{"compound": "trigonal CaSn2Se3", "space_group": "P-3m1, no. 164", "method": "PET-MAD-S 1.6 (machine-learned potential)", "lowest ω_opt(Γ) (< 0 if imaginary) [cm-1]": 37.72}
{"compound": "Cs3TaSe2Po2", "space_group": "Fmm2", "method": "optB88-vdW", "lowest ω_opt(Γ) (< 0 if imaginary) [cm-1]": 24.72}
{"compound": "Ca4AgAs", "space_group": "P2/m", "method": "rVV10", "lowest ω_opt(Γ) (< 0 if imaginary) [cm-1]": 39.49}
{"compound": "monoclinic TlCl2Br", "space_group": "Cm, no. 8", "system": "external pressure of 4.5 GPa", "method": "rev-vdW-DF2", "lowest ω_opt(Γ) (< 0 if imaginary) [cm-1]": 29.20}
{"compound": "monoclinic Cu2CdSnS2Se2", "space_group": "C2, no. 5", "method": "SOGGA", "lowest ω_opt(Γ) (< 0 if imaginary) [cm-1]": 48.19}
{"compound": "NaAuZn2Sn", "space_group": "I4mm", "system": "on the lattice of SrAuZn2Sn", "method": "SevenNet-l3i5 (machine-learned potential)", "lowest ω_opt(Γ) (< 0 if imaginary) [cm-1]": -27.03}
{"compound": "trigonal Ta3NbTi2C6", "space_group": "P3m1, no. 156", "method": "PET-OMAD-S (machine-learned potential)", "lowest ω_opt(Γ) (< 0 if imaginary) [cm-1]": 72.50}
{"compound": "orthorhombic BeZn2S3", "space_group": "Imm2, no. 44", "system": "external pressure of 6 GPa", "method": "r2SCAN+D3(BJ)-ATM", "lowest ω_opt(Γ) (< 0 if imaginary) [cm-1]": 89.88, "average high-frequency dielectric constant": 5.373, "n_∞ (orientational average)": 2.318}